Crystal	Symmetry	System	Functional	Remark	Result
free pair of neutral neon and bismuth atoms	-	energies in the center-of-mass system, collision at zero impact parameter, lowest state found	scalar-relativistic MP2	not checked against measurements; lacks spin-orbit coupling, which matters here	minimum internuclear distance at a collision energy of 1 eV 2.353 Å; minimum internuclear distance at a collision energy of 3 eV 1.988 Å; minimum internuclear distance at a collision energy of 10 eV 1.583 Å; minimum internuclear distance at a collision energy of 30 eV 1.301 Å; minimum internuclear distance at a collision energy of 100 eV 1.026 Å
a-InGaZnO (In:Ga:Zn = 5:1:3)	-	O atom (bonded to 1 In, 1 Ga and 1 Zn at 1.82 to 2.16 Å), pristine structure from quench run 1	r²SCAN with semicore states	such values missed their lab check; a learned potential made the glass	¹⁷O quadrupole coupling constant (C_Q) 5.48 MHz
gas-phase dissociative electron attachment e⁻ + RhCp(CO)2 → Rh(CO)2⁻ + Cp	-	-	B2GP-PLYP-D3(BJ)//ωB97X-D3(BJ)	not checked against measurements	E_th (thermochemical, 0 K) 1.57 eV
gaseous AlBr2	-	name: aluminium dibromide	CCSD(T)//ωB97X-D3(BJ)	-	ionization energy (adiabatic) 7.55 eV
V_O with added S near the a-Al2O3/a-InGaZnO4 interface	-	depth in a-Al2O3 = 0.4 Å, relative to interface 2	r²SCAN	one site in one model; one charge is only metastable; a nearby site is lower; a lower state of another sort isn't counted; includes a wider rearrangement of the stack; the same calculation in HSE06 missed its lab check	ε(+2/+1) − E_VBM, a-InGaZnO4 2.83 eV
In4AsP3	P-43m	interstitial Cr, an ordered alloy	DD-RSH-CAM	a lower state may be missing; less sure for a partly filled d or f shell; a charge may not be stable; this method missed its lab check	(2+/1+) defect level above the top of the valence band 0.28 eV; (2+/1+) defect level below the bottom of the conduction band 0.89 eV
gas-phase dissociative ionization e⁻ + SnH2(NHMe2) → SnH(NHMe2)⁺ + H + 2 e⁻	-	-	B2GP-PLYP-D3(BJ)//ωB97X-D3(BJ)	not checked against measurements	E_th (thermochemical, 0 K) 8.52 eV
gaseous NH3	-	name: ammonia	ωB97X-D3(BJ)	-	stockholder (Hirshfeld) charge on N -0.33 e; Hirshfeld charge on each H atom 0.11 e
zinc- and hafnium-codoped wurtzite AlN, with 8.33% and 8.33% of cation sites occupied, respectively	-	(0001) film, in-plane biaxial strain +1%, a single quasi-random Al40Zn4Hf4N48 configuration	GGA-PBEsol	not checked against measurements	longitudinal wave velocity along the c axis at constant electric displacement 8.51 km/s
zinc-blende InAs	F-43m	Sb on In's site, charge +2, no free-carrier scattering, 1e20 defects/cm³	r²SCAN + T-matrix and Boltzmann transport	this method missed its lab check on dopants that give free carriers; the host's gap nearly or wholly closes in this functional	κ_L (300 K, defect mass perturbation only) 24.1 W m⁻¹ K⁻¹
reaction in which HF2⁻, accompanied by NH4⁺, splits the Si–N bond of the silicon nitride model fragment Si(OH)3-NHSiH3 in an aqueous medium	-	1 M pre-complexed etchant, +3 explicit H2O, associative route	ωB97M-V/SMD//B3LYP-D4	this method missed its lab check; ωB97M-V's Si-N barriers are far below those from measured etch rates	gas-phase ΔE_el part of the activation Gibbs energy at 25 °C -56.9 kJ mol⁻¹; continuum solvation contribution to the Gibbs energy of activation at 25 °C 36.4 kJ mol⁻¹; ZPE part of the Gibbs barrier (25 °C) 12.7 kJ mol⁻¹; thermal enthalpy part of the Gibbs energy barrier at 25 °C -1.7 kJ mol⁻¹; entropy correction (-TΔS) to the Gibbs activation energy at 25 °C 57.0 kJ mol⁻¹
H-passivated 4H-SiC(000-1)	-	neutral N atom on C's site, 0.98 nm² simulation cell	HSE06-D3(BJ)//r²SCAN+rVV10	r2SCAN+rVV10 missed its lab check	segregation energy, E(atomic layer 3) − E(atomic layer 5) 0.10 eV; segregation energy from the fifth atomic layer to the top atomic layer, with that site's H gone to the gas as ½ H2 (negative if favourable) -1.56 eV